At the rev-vdW-DF2 level, the band of the symmetric C-H stretch of CH2 bonded to two C (one mode per cell) at the reacting site after the step Ru(chd)(CO)3 → Ru(chd)(CO)2* + CO (chd = 1,3-cyclohexadiene) on SiO2(101) (α-cristobalite, 4.9 single silanols/nm²) (1.6 nm² cell) (remark: not checked against measurements; the product may have lower forms) shows an infrared intensity (per cell, field normal to the surface) of 33 km/mol.